1. gaseous SeHF, name: fluorohydridoselenium: ωB97M-V//ωB97X-D3(BJ) adiabatic electron affinity 1.11 eV
2. N_O in low-density a-InGaZnO4 (5.53 g/cm³), threefold O site in the pristine host, with Ga at 1.85 Å and Zn at 1.87 and 1.97 Å: HISS (remark: a learned potential made the glass; not checked against measurements, and a related check on crystals missed; one site in one model) reaction energy of filling the O vacancy (negative if favourable) (from ½N2, charge 0 when empty and -1 when filled, Fermi level at the conduction band minimum) 0.42 eV, reaction energy of filling the O vacancy (negative if favourable) (from ½N2, charge +2 when empty and -1 when filled, Fermi level at the conduction band minimum) 0.20 eV
3. RhF5* dissociation to RhF4* + F* at the (111) surface of rhodium: rev-vdW-DF2 Rh-F distance in the transition state (breaking bond) 2.49 Å, magnitude of the transition state's imaginary frequency (rigid slab) 156 cm-1, net Bader charge on the adsorbate in the transition state -1.48 e, zero-point correction to the forward barrier -0.04 eV
4. the aqueous cleavage of the B-N bond of B(OH)2-NHB(NH2)2 (a cluster model of boron nitride) by water, 3 further explicit waters, in pure water, associative path: B3LYP-D4/C-PCM (remark: this method missed its lab check) Gibbs energy rise at 25 °C (between the two points that set ωB97M-V's barrier) 85.0 kJ/mol
5. free-standing (100) slab of nonpolar orthorhombic (Pbcn) HfO2 with 4 cation layers, indexing cell: 4.9 × 5.7 × 5.2 Å, adsorbates: none: r²SCAN+rVV10 (remark: this method missed its lab check) change from the bulk in the spacing between cation layers 1 and 2 (counted from the surface, mean of both faces) -0.8 %, change from the bulk in the spacing between cation layers 2 and 3 (counted from the surface, mean of both faces) 0.3 %
6. single Ir atom on freestanding monolayer 1H-WS2 with an O_S substitutional defect in the upper face, adsorption from the upper side, 81 sheet atoms per supercell: r²SCAN+rVV10 highest filled level relative to the vacuum (on the atom's side) -5.33 eV, lowest empty level relative to the vacuum (on the atom's side) -4.76 eV
7. HfSiO4 (amorphous), reaction Hf-O + H2O → Hf-OH + H-O of one molecule with one Hf-O bond, one scissile bond of 2.1 Å selected for a low-lying transition state, with 5 O around the target Hf and 3 Hf around the leaving O, whose other bonds are at 97° and 108° to it: rev-vdW-DF2 on r²SCAN+rVV10 geometries (remark: the same calculation in r2SCAN+rVV10 missed its lab check on reaction energies; a learned potential made the glass; the search is unsure in glasses with a metal; the attacked bond doesn't fully break) reaction energy (from the free gas and the empty glass, negative if favourable) -0.72 eV
8. cubic boron arsenide, tin dopant on a boron site, defects of charge +1 at 1 × 10²⁰ cm⁻³, no scattering by free electrons or holes: r²SCAN + T-matrix and Boltzmann transport (remark: this method missed its lab check on dopants that give free carriers) mean phonon-defect scattering rate (1.5 THz) 0.88 ns⁻¹, mean phonon-defect scattering rate (2 THz) 4.7 ns⁻¹, mean phonon-defect scattering rate (3 THz) 280 ns⁻¹, mean phonon-defect scattering rate (4 THz) 69 ns⁻¹, mean phonon-defect scattering rate (6 THz) 64 ns⁻¹, mean phonon-defect scattering rate (8 THz) 44 ns⁻¹
9. orthorhombic BaPd4B in Pnma, #62, r2SCAN-relaxed structure, b < a < c: r²SCAN + Boltzmann transport with a constant mean free path (remark: this method missed its lab check; the mean Hall coefficient's sign depends on the scattering that is assumed; the bands' parts of the mean Hall coefficient nearly cancel, so unequal scattering could change even its sign; so anisotropic that a polycrystal's value can lie far from the mean) ordinary weak-field Hall coefficient at 295 K (negative if electron-like) (field along a) 15.5 ×10⁻¹⁰ m³/C, ordinary weak-field Hall coefficient at 295 K (negative if electron-like) (field along b) -3.52 ×10⁻¹⁰ m³/C, ordinary weak-field Hall coefficient at 295 K (negative if electron-like) (field along c) -8.53 ×10⁻¹⁰ m³/C, ordinary weak-field Hall coefficient at 295 K (negative if electron-like) (averaged over directions) 1.14 ×10⁻¹⁰ m³/C
10. adsorbed MoCl4 on β-phase Mo2N(001) with a mixed Mo–N termination: rev-vdW-DF2 shortest bond from adsorbate Mo to surface Mo 2.22 Å, shortest bond from adsorbate Cl to surface Mo 2.51 Å, Mo-Cl bond length within the adsorbate 2.48 Å
11. free-standing (101) slab of tetragonal (P42/nmc) ZrO2 with 5 cation layers, nitrogen incorporated at both surfaces, 1 × (2 N replacing 3 O) per side in each 45 Å² surface cell, axes of the 3.6 × 3.6 × 5.2 Å cell: r²SCAN+rVV10 (remark: not checked against measurements) energy of the crystal that it was cut from relative to the bulk monoclinic (P21/c) phase 60.9 meV per cation
12. Cu2O(100) with a bridging OH density of 5.6 nm⁻², as a model of the native oxide on Cu, reaction O-H* + AlMe2(OiPr) → O-AlMe(OiPr)* + CH4 (AlMe2(OiPr) = isopropoxodimethylaluminium), 1.43 nm² supercell: HSE06-D3(BJ)//r²SCAN+rVV10 (remark: r2SCAN+rVV10 missed its lab check on barriers; includes a rearrangement of the surface) activation barrier (from the adsorbed state) 0.66 eV
13. TiN(001)/a-HfO2/a-SiO2/TiN(001) with 1.7 nm⁻² of excess O, O atom (bonded to 1 Ti at 2.06 Å, 2 Hf at 2.14 to 2.21 Å and 1 La at 2.48 Å; bonded to the added La; 2.1 Å into the amorphous HfO2 from the electrode's outer plane) at La on Hf's site (2.9 Å into the amorphous HfO2 from the electrode's outer plane) in a stack: LAK ΔSCF on r²SCAN geometries (remark: atoms' shifts narrowly missed their lab check; one small model of the interface; includes a wider rearrangement of the stack; the shift's zero is unsure by a few tenths of an eV) core-level O 1s binding-energy shift (relative to the mean line 3 to 5.5 Å from the metal in the amorphous HfO2 without the defect) -0.67 eV
14. MoOF4* dissociation to MoF4* + O* at the (321) surface of molybdenum: rev-vdW-DF2 (remark: this method missed its lab check; it probably has a faster way to split; no saddle, as the path falls straight to the products) energy of the proposed path's top above the adsorbed reactant 0.17 eV, energy of the proposed path's top relative to the gas-phase reactant -4.25 eV
15. α-Al2O3(0001)-supported Pd_5 cluster (bare support), lowest total energy among the structures sampled, no cluster-surface reaction: r²SCAN+rVV10 (remark: this method missed its lab check; this method wrongly makes the bulk metal magnetic) energy per atom relative to the bulk metal 1.58 eV
16. neutral Co atom interacting with a neutral Tc atom in vacuum, lowest electronic state found, relative to the separated-atom limit: scalar-relativistic PBE0 (remark: not checked against measurements) interaction energy (2 Å apart) -1.398 eV